DFT results

Within r2SCAN molecular dynamics, the recoil ejection of SiF2(OH) from the surface of α-cristobalite SiO2(101) (4.9 F/nm²) with 3.7 HF/nm² added (entire SiF2(OH) fragment knocked perpendicularly away from the surface, initially held by 1 Si–O bond with its Si atom 1.03 Å lower than the highest atom, lateral cell area 1.63 nm², 0 K) (remark: not checked against measurements) is found to have an estimated outward kinetic energy of the ejected SiF2(OH) after a recoil of 13.49 eV of 0.69 eV and an estimated outward kinetic energy of the ejected SiF2(OH) after a recoil of 15.12 eV of 3.19 eV.